formula & symmetry & case & functional & remark & result \\
\hline
SrNiSi$_{3}$ & No. 107 & - & DFT-PBEsol & - & atomic volume 17 Å^3/atom \\
Zn$_{3}$Ti$_{2}$O$_{7}$ & No. 36 & - & DFT (r2SCAN) & - & net magnetic moment μ 0.0 μ_B/atom \\
Sr$_{2}$Ag$_{5}$ScS$_{6}$ & No. 12 & - & hybrid DFT (HSE06) & - & calculated lowest direct bandgap 2.11 eV \\
(10$\bar{1}$0) Mg$_{6}$IrTl$_{2}$ surface & No. 189 & - & DFT (r2SCAN) & - & specific surface energy 0.7 J/m^2 \\
MnNi$_{4}$ & No. 65 & - & DFT (r2SCAN) & - & atomic volume 11 Å^3/atom \\
Ho$_{2}$C$_{2}$Te & No. 15 & temperature: 300, grain: 1 & Boltzmann equation in r2SCAN & - & mean fractional phonon linewidth at T = 300 K from r²SCAN Boltzmann transport calculations 2.69 %; off-diagonal share of the lattice thermal conductivity at 300 K from r2SCAN Boltzmann transport 5.71 % \\
B2 FeCo & - & - & r2SCAN+rVV10, for the best-conducting or the mean polarisation & above a zero of ε1 at 2.13 eV that is too damped to count & lowest plasmon energy for the most conductive or the average polarisation 8.91 eV \\
(0001) Ti$_{3}$Ni$_{4}$Zn surface & No. 166 & - & DFT (r2SCAN) & - & specific surface energy 1.8 J/m^2 \\